formula; space group; system; method; remark; result; experiment
ScAlSb2; R3m; -; PBE; -; "unit-cell parameter a 4.467 angstrom; lattice parameter c 23.04 angstrom; calculated density 3.946 g cm⁻³; mean nearest-neighbour (NN) spacing 2.741 angstrom; shortest interatomic distance 2.703 angstrom"; -
NiPtGeSi; Pmn21; (100) surface, 5.3 Å film; PBE; -; density of states within about 0.2 eV of the Fermi energy 0.509 states/eV per atom; -
Pb5Sn2S4Se3; C2; neutral sulfur vacancy (VS) (site 4 of 4), 28-atom supercell, referenced to the pure elements; optB88-vdW; doubtful: it includes the strain energy of another functional's geometry; formation energy E_f 2.21 eV; -
LiBi(110); P4/mmm; 9.4 Å thick layer; PBEsol; -; surface energy σ 0.50 J m⁻²; -
ordered Al0.75Ga0.25As; P-43m; -; LDA; -; maximum zone-centre phonon frequency ω_max of the modelled cell 381.2 1/cm; -
ordered Ge0.125Sn0.875; P-43m; neutral tin vacancy (VSn) (next to 1 Ge and 3 Sn), cell size N_atoms = 32; PBE+D3(BJ); -; density of states within about 0.4 eV of the Fermi energy 0.330 states/eV per atom; -
dicopper oxide (Cu2O); R-3m; neutral oxygen vacancy (VO), cell size N_atoms = 24; PBE+U; doubtful: it relaxed to a cell whose proportions differ from the given one's by over 8%; "theoretical largest Eg near the Fermi energy 1.571 eV; theoretical ε(lowest unoccupied) − ε(highest occupied) 1.571 eV"; undoped Cu2O (phase not stated): band gap 2.1 eV (low temperature, from exciton series, optical absorption)
HfZrTiN3; P3m1; neutral zirconium-on-titanium antisite defect (ZrTi), cell size N_atoms = 24; r²SCAN; -; "average outward movement of the atoms coordinating the defect site 0.050 angstrom; largest displacement magnitude among host-lattice atoms 0.058 angstrom"; -
Ta5V; P2/m; -; LDA; -; density of states within about 0.4 eV of the Fermi energy 1.365 states/eV per atom; -
zinc tin trioxide (ZnSnO3); C2/m; -; MACE-MPA-0 (machine-learned potential); -; formation energy -1.69 eV per atom; -
AgCrSeTe; Cm; -; LDA; -; magnetic moment 0.75 μ_B/atom; -
HfSSe; Cm; 2D slab, layer count 2; PBE+D3(BJ); -; reciprocal of the direction-averaged inverse hole effective mass 0.209 m_0; -
LaGeSn(100); I-4m2; 6.5 Å thick layer; PET-OMat-S (machine-learned potential); -; surface energy σ 0.66 J m⁻²; -
Bi2Sb6Se5STe6; Pm; -; PBE+D3(BJ); -; "calculated density 6.682 g cm⁻³; mean nearest-neighbour (NN) spacing 2.917 angstrom; unit-cell parameter a 7.216 angstrom; b-axis lattice constant 4.163 angstrom; lattice parameter c 19.52 angstrom; β (conventional cell) 97.12 deg"; -
Cu2Sb-type MnAlGe; P4/nmm; (100) surface, 9.6 Å film; LDA; doubtful: it includes the strain energy of another functional's geometry; surface energy σ 1.86 J m⁻²; -
Ge2MnTe4; R3m; 2D slab, 1 ML; rev-vdW-DF2; -; "density of states within about 0.2 eV of the Fermi energy 0.448 states/eV per atom; spin polarization near the Fermi level -19.97 %; highest spin magnetic moment among all atomic sites 3.063 Bohr magnetons"; -